Calculated properties

With transition-state theory on rev-vdW-DF2//r²SCAN+rVV10 (no better than guessing on published processes), we obtain for the initial uptake of bis(cyclopentadienyl)ruthenium with no inhibitor on bare TiN(100) versus amorphous SiO2 with 4.1 OH per nm² (p_precursor = 10 Pa) (remark: this method missed its lab check on sticking probabilities; first steps on ideal surfaces, not a film's selectivity; one patch of a glass that a learned potential made; the limits are for a further step that takes 1 s or no time; the slab has a lower form; this approach missed its lab check on selectivity; uptake on TiN(100) may be too high) a lower limit of lg(r_TiN(100)/r_SiO2) at 150 °C of 5.2, a lower limit of lg(r_TiN(100)/r_SiO2) at 250 °C of 3.4, a lower limit of lg(r_TiN(100)/r_SiO2) at 350 °C of 2.3, a log10 of the TiN(100)/SiO2 uptake rate ratio, upper limit, at 150 °C of 10.3, a log10 of the TiN(100)/SiO2 uptake rate ratio, upper limit, at 250 °C of 7.5 and a log10 of the TiN(100)/SiO2 uptake rate ratio, upper limit, at 350 °C of 5.7.